Computed values

When a (11$\bar{2}$0)-cut slab of NbPtCu (about 9 Å thick) is calculated with PBEsol, the electron work function is 4.80 eV.

We ran rev-vdW-DF2 on Ta$_{2}$GaC MAX phase in P6$_{3}$/mmc and found that its near-Fermi-level density of states (DOS, window half-width ≈ 0.4 eV) is 0.365 states/eV per atom.

When Hf$_{2}$TiO$_{6}$ in P4$_{2}$/mnm is calculated with MACE-MPA-0 (machine-learned potential), the C$_{44}$ is 102.1 GPa and the VRH Poisson's ratio is 0.292.

We ran PBEsol+D3(BJ) on a sheet of CdSn5O6 in Pm (1 layer) and found that its computed energy gap is 1.47 eV.

We ran PET-OMat-S (machine-learned potential) on a (1 1 0)-oriented Fe$_{3}$CoPt$_{4}$ surface in P4/mmm (3.8 Å film) and found that its surface energy σ is 2.12 J m⁻².

We ran EV93 on mercury on the indium site (HgIn) in Sc$_{4}$InAlN$_{6}$ in P3m1 (1 in 4) and found that its computed largest eigenvalue gap in the neighborhood of the Fermi level is 0.740 eV and its computed HOMO-LUMO gap is 0.000 eV.

We ran EAM (force field) on the (100) surface of TaMo in P4/nmm (6.4 Å film) and found that its surface energy σ is 2.54 J m⁻².

We ran HSE06 on a (100)-cut slab of NiHfAs$_{2}$ (about 10 Å thick (on the ordered crystal's own axes), with Bi for the outermost As) and found that its near-Fermi-level density of states (DOS, window half-width ≈ 0.2 eV) is 0.441 states/eV per atom.

When neutral interstitial indium (In$_{i}$) in In$_{3}$Al$_{2}$NP$_{4}$ in Cm (30-atom cell) is calculated with SCAN+rVV10, the net spin magnetization integrated over the cell is 1 Bohr magnetons and the maximum site-projected spin moment is 0.138 Bohr magnetons.

We ran LDA on a (100) film of SrMgPd (about 8 Å thick) and found that its near-Fermi-level density of states (DOS, window half-width ≈ 0.2 eV) is 0.402 states/eV per atom.

When a neutral tin-on-selenium antisite (SnSe) (next to 1 In and 5 Sn) in InSn$_{3}$Se$_{4}$ in P4/mmm (32-atom cell) is calculated with HSE06, the near-Fermi-level density of states (DOS, window half-width ≈ 0.4 eV) is 0.234 states/eV per atom.

We ran TPSS on boron on the germanium site (BGe) (site 2 of 2) in SiGe$_{2}$N$_{4}$ in P2$_{1}$/m (1 in 8) (remark: doubtful: the moment doesn't fit the electron count, so bands are partly filled on this k-mesh) and found that its net spin magnetization integrated over the cell is 0.557 Bohr magnetons and its maximum site-projected spin moment is 0.233 Bohr magnetons.